DFT results

CSi$_{5}$ [P3m1] | DFT (PBE) | formation enthalpy 0.27 eV per atom
Fe3Co5 [Pmm2] | DFT (PBE) | formation enthalpy -0.01 eV per atom
WTi$_{3}$S$_{3}$Se$_{5}$ [Pm] | PBE+D3(BJ) | formation enthalpy -0.96 eV per atom
ordered In$_{0.5}$Ga$_{0.5}$N [R-3m] | PET-OMAD-S+D3(BJ) (machine-learned potential) | formation enthalpy -0.08 eV per atom